We ran HSE12 on NbRhCu4 in F-43m (at 6 GPa) and found that its volume is 12 Å³ per atom.
When PtGeSi in Imm2 is calculated with GGA-PBEsol, the volume is 16 Å³ per atom.
When orthorhombic ruthenium silicide RuSi in Immm, No. 71 is calculated with rev-vdW-DF2, the volume is 13 Å³ per atom.
We ran PET-OMAD-S (machine-learned potential) on RbAgMg2Sb2 in P4mm and found that its volume is 30 Å³ per atom.